## VPd₃ (Pm3̄m), +4.5% uniaxial deformation along [001], cell otherwise fixed
r2SCAN results
remark: doubtful: the cells may be in different spin or electronic states, so their differences needn't come from the stated change
net magnetization: 0.37 Bohr magnetons per atom

## KNdO2 (R-3m), +1% biaxial strain in the (10-10) plane
MS-PBEl results
net magnetization: 0.75 Bohr magnetons per atom

## PdPt4Ni3 (I4/mmm)
r²SCAN+rVV10 results
net magnetization: 0.58 Bohr magnetons per atom

## Ta₃Mn₈Cd (P3m1)
PBEsol results
net magnetization: 0.06 Bohr magnetons per atom

## Y₂MnNi₄As₃ (P4̄m2)
LDA results
net magnetization: 0.34 Bohr magnetons per atom

## BaFeS2O8 (P-3m1), +1.5% uniaxial strain along [0001]
r²SCAN0 results
net magnetization: 0.33 Bohr magnetons per atom

## MnFe₁₄Si (Cmmm)
PBEsol results
net magnetization: 1.82 Bohr magnetons per atom

## CsMoSO6 (P312)
WC results
net magnetization: 0.05 Bohr magnetons per atom

## C₁₀H₂₄Cu₂N₄O₈ (P1̄), at 8 GPa
HSE06+D3(BJ) results
remark: not the ground state
net magnetization: 0.04 Bohr magnetons per atom

## MgCoC4N4Se4 (I-4)
PBEsol results
net magnetization: 0.21 Bohr magnetons per atom

## TaFeRh₆ (P4/mmm)
mBEEF results
net magnetization: 0.48 Bohr magnetons per atom

## TiRhCoGe (R3m), +1.6% biaxial strain in the (0001) plane, other dimensions held
PBEsol results
net magnetization: 0.00 Bohr magnetons per atom

## Fr₂CuF₅ (P4/mmm)
N12-SX results
net magnetization: 0.25 Bohr magnetons per atom

## Zr₄Ir₂Co (R3̄m), biaxially strained by +2% in the (0001) plane, cell otherwise fixed
PBEsol results
net magnetization: 0.14 Bohr magnetons per atom

## C₁₆H₂₈CuN₂O₂ (C2/c), -1.5% isotropic strain within the (100) plane
vdW-DF-cx results
net magnetization: 0.02 Bohr magnetons per atom

## Co₃PtCu₄ (P2/m), +1.6% isotropic strain within the (001) plane
r2SCAN results
net magnetization: 0.73 Bohr magnetons per atom

## CoCuAuNi2 (P4mm), -1.6% biaxial strain in the (001) plane
HSE06 results
remark: doubtful: the cell isn't fully relaxed
net magnetization: 0.78 Bohr magnetons per atom

## V₄Pd₄AgAu₃ (C2)
PBEsol results
remark: doubtful
net magnetization: 0.01 Bohr magnetons per atom

## Co₃Cu₂Ni (C2/m), at the lattice parameters of Co₃Cu₂Al
SOGGA11 results
net magnetization: 0.88 Bohr magnetons per atom

## ScNiO₃ (Pnma), spins antiparallel between neighbouring (110) planes
r2SCAN results
net magnetization: 0.00 Bohr magnetons per atom

## ZrCo₅ (F4̄3m)
HSE06 results
net magnetization: 1.32 Bohr magnetons per atom

## VPtS₄ (Cm), parallel spin alignment
r²SCAN+D3(BJ) results
net magnetization: 0.17 Bohr magnetons per atom

## FeGaO₄ (P2₁/c)
PBEsol results
remark: not the ground state
net magnetization: 0.50 Bohr magnetons per atom

## AlCo₃ (Pm3̄m)
PBEsol results
net magnetization: 0.95 Bohr magnetons per atom